We ran r²SCAN+U on CoNaHP₂O₇ (P1) and found that its n(O 2p) per atom summed over filled states is 5.1 and its mean energy of the filled oxygen 2p states measured from the valence band edge is -3.67 eV. We ran r2SCAN on Zn5Ga (P-62m) and found that its n(Zn 3d) per atom summed over filled states is 10, its barycentre of the filled part of the Zn 3d band referenced to the Fermi energy is -8.06 eV, its n(Ga 4s) per atom summed over filled states is 1.6, its barycentre of the filled part of the Ga 4s band referenced to the Fermi energy is -7.23 eV, its n(Ga 4p) per atom summed over filled states is 3.5 and its barycentre of the filled part of the Ga 4p band referenced to the Fermi energy is -4.10 eV. When K₂NaCoC₆N₆ (P2₁/c) is calculated with r2SCAN, the n(K 3p) per atom summed over filled states is 6.0, the mean energy of the filled potassium 3p states measured from the valence band edge is -11.26 eV, the n(Co 3d) per atom summed over filled states is 7.6, the mean energy of the filled cobalt 3d states measured from the valence band edge is -1.56 eV, the n(C 2p) per atom summed over filled states is 2.5 and the mean energy of the filled carbon 2p states measured from the valence band edge is -2.76 eV. When PmLaRb₂Se₄ (P2/m) is calculated with r²SCAN+rVV10, the n(Se 4p) per atom summed over filled states is 4.9 and the mean energy of the filled selenium 4p states measured from the valence band edge is -1.19 eV. We ran r²SCAN+rVV10 on ZnLa₂Sb (Amm2) and found that its n(Sb 5s) per atom summed over filled states is 1.5, its barycentre of the filled part of the Sb 5s band referenced to the Fermi energy is -9.74 eV, its n(Sb 5p) per atom summed over filled states is 3.8 and its barycentre of the filled part of the Sb 5p band referenced to the Fermi energy is -2.81 eV. We ran r2SCAN on Au₆Ca₂Ge (Fm3̄m) and found that its n(Au 5d) per atom summed over filled states is 9.8, its barycentre of the filled part of the Au 5d band referenced to the Fermi energy is -4.71 eV, its n(Ge 4s) per atom summed over filled states is 1.6, its barycentre of the filled part of the Ge 4s band referenced to the Fermi energy is -9.56 eV, its n(Ge 4p) per atom summed over filled states is 3.3 and its barycentre of the filled part of the Ge 4p band referenced to the Fermi energy is -4.26 eV. When Pd₃IrSr₂As₄ (P4̄m2) is calculated with r2SCAN, the n(Ir 5d) per atom summed over filled states is 8.2, the barycentre of the filled part of the Ir 5d band referenced to the Fermi energy is -2.78 eV, the n(Pd 4d) per atom summed over filled states is 9.3, the barycentre of the filled part of the Pd 4d band referenced to the Fermi energy is -3.57 eV, the n(As 4s) per atom summed over filled states is 1.7 and the barycentre of the filled part of the As 4s band referenced to the Fermi energy is -11.55 eV. When ZnPt₂Sc₂ (P4/mbm) is calculated with r2SCAN, the n(Sc 3d) per atom summed over filled states is 1.9, the barycentre of the filled part of the Sc 3d band referenced to the Fermi energy is -2.83 eV, the n(Pt 5d) per atom summed over filled states is 9.1, the barycentre of the filled part of the Pt 5d band referenced to the Fermi energy is -3.78 eV, the n(Zn 3d) per atom summed over filled states is 10 and the barycentre of the filled part of the Zn 3d band referenced to the Fermi energy is -7.36 eV. When Bi₂Ca₆ON (Fm3̄m) is calculated with r2SCAN, the n(Bi 6s) per atom summed over filled states is 1.8, the barycentre of the filled part of the Bi 6s band referenced to the Fermi energy is -12.10 eV, the n(Bi 6p) per atom summed over filled states is 4.9, the barycentre of the filled part of the Bi 6p band referenced to the Fermi energy is -3.60 eV, the n(O 2p) per atom summed over filled states is 5.4 and the barycentre of the filled part of the O 2p band referenced to the Fermi energy is -5.80 eV. When CrFeCo2 (P4/mmm) is calculated with r2SCAN, the n(Cr 3d) per atom summed over filled states is 5.0, the barycentre of the filled part of the Cr 3d band referenced to the Fermi energy is -2.73 eV, the n(Fe 3d) per atom summed over filled states is 6.7, the barycentre of the filled part of the Fe 3d band referenced to the Fermi energy is -3.20 eV, the n(Co 3d) per atom summed over filled states is 7.8 and the barycentre of the filled part of the Co 3d band referenced to the Fermi energy is -2.35 eV. We ran r2SCAN on ReTlF₆ (C2/m) and found that its n(Tl 6s) per atom summed over filled states is 2.0, its mean energy of the filled thallium 6s states measured from the valence band edge is -3.10 eV, its n(Tl 6p) per atom summed over filled states is 0.3, its mean energy of the filled thallium 6p states measured from the valence band edge is -5.54 eV, its n(Re 5d) per atom summed over filled states is 4.0 and its mean energy of the filled rhenium 5d states measured from the valence band edge is -5.09 eV. We ran r2SCAN on Mo₅Cs₂O₁₆ (C2/c) and found that its n(Cs 5p) per atom summed over filled states is 6.0, its mean energy of the filled cesium 5p states measured from the valence band edge is -5.84 eV, its n(Mo 4d) per atom summed over filled states is 3.4, its mean energy of the filled molybdenum 4d states measured from the valence band edge is -3.80 eV, its n(O 2p) per atom summed over filled states is 4.7 and its mean energy of the filled oxygen 2p states measured from the valence band edge is -2.17 eV.